Computed values

When a (110)-oriented MgRhNiIn surface (space group F-43m, no. 216) (film 4.4 angstroms in thickness) is calculated with r²SCAN, the surface energy γ is 1.31 J m⁻². When CsK2AsO4 (space group I-42m, no. 121) is calculated with GGA-PBEsol, the mean atomic volume is 19.9 Å^3/atom.